Simulation summary

aluminium nitride (AlN), complex formed by substitutional O on the N site and substitutional Zr on the Al site, charge -1, spin 1/2, about Cs symmetry, nucleus: Al with 4 N at 1.87 to 1.89 Å, 2.95 Å from the atom with the most spin, mean of 2 alike; HSE06 (remark: the sign means little, as η is near 1); e²qQ/h of ²⁷Al 2.46 MHz; asymmetry parameter η 0.96